First-principles data

## initially bare TiN(100), then modified (added H: 5.6 per nm²), recoil ejection of TiH from the surface, kick along the outward normal to the group TiH as a whole, which has 4 Ti-N and 1 Ti-H bonds to the surface and whose Ti lies 2.19 Å below the highest atom, 0.71 nm² cell at 0 K, one trajectory after a recoil of 8.847 eV
r2SCAN molecular dynamics results
force pulling the TiH fragment back toward the surface at 102.74 fs: 0.58 eV/Å
force pulling the TiH fragment back toward the surface at 131.24 fs: 0.25 eV/Å